Al2NP [R3m], (0001) plane strained biaxially by -0.8%
functional: PBE+D3(BJ)
Hill shear modulus: 56.55 GPa
Hill-averaged Young's modulus: 146.5 GPa
strain-induced change in total energy: 1.404 meV/atom
half-trace of the in-plane stress tensor (compression negative): -1.734 GPa
Hill-averaged Poisson ratio: 0.295

TaWMo2 [P2/m]
functional: MACE-MPA-0 (machine-learned potential)
Hill shear modulus: 115.6 GPa
Hill-averaged Young's modulus: 309.4 GPa
Hill-averaged Poisson ratio: 0.339
longitudinal sound velocity vl (polycrystalline): 5.793 km s⁻¹
speed of sound (shear waves, polycrystal): 2.861 km s⁻¹
Debye temperature from elastic constants: 376.6 K

ScPd2Sn [Fm-3m], with the lattice vectors of YPd2Sn
functional: PET-OMAD-S (machine-learned potential)
Hill shear modulus: 26.63 GPa
Hill-averaged Young's modulus: 72.26 GPa
stiffness matrix element C11: 100.5 GPa
stiffness matrix element C12: 75.78 GPa
stiffness matrix element C44: 44.27 GPa
Hill-averaged Poisson ratio: 0.357

zircon-type lutetium orthovanadate [I41/amd]
functional: DFT (PBEsol)
Hill shear modulus: 54.86 GPa
Hill-averaged Young's modulus: 146.4 GPa
stiffness matrix element C11: 268.5 GPa
stiffness matrix element C12: 56.19 GPa
stiffness matrix element C13: 93.02 GPa